- the third intermediate in the aqueous cleavage of the Si-Sb bond of SiF3-SbH2 (a cluster model of antimony-doped silicon) by HF2⁻, 3 further explicit waters, etchant at 1 mol/L, associative path; at this point: with the bond broken and a new group on the center: ωB97M-V/SMD//B3LYP-D4 intrinsic atomic orbital (IAO) charge on the Si center 2.10 e, IAO charge on the leaving Sb -0.53 e
- third transition state in the aqueous cleavage of the Si-Si bond of SiH3-SiH3 (a cluster model of silicon) by OH⁻, 6 further explicit waters, etchant at 1 mol/L, associative path; at this point: H transfer: ωB97M-V/SMD//B3LYP-D4 intrinsic atomic orbital (IAO) charge on the Si center 1.01 e, IAO charge on the leaving Si -0.05 e